Simulation summary

Calculations on Ca10Al6Si13N30 in P1 with r²SCAN yield an electron band mass of 1.60 mₑ.

With r²SCAN, we obtain for Ti₂Ir₃Zn₂ in C2/m, monoclinic an absolute value of the nuclear quadrupole coupling constant of zinc of 16.5 MHz and a highest Zn NQR frequency of 4.53 MHz.

Calculations on C₇H₆OS in P1̄, triclinic with r2SCAN+rVV10 yield a calculated E_g^dir of 3.27 eV.

Calculations on K₄GeO₄ in P2₁/c, monoclinic with r²SCAN yield a Pugh's ductility index (B/G) of 3.64, a compressional wave velocity of 4.14 km/s, a shear wave velocity of 1.86 km/s, a v_m of 2.09 km/s, a θ_D of 236 K and a theoretical minimum κ_L of 0.63 W/m·K.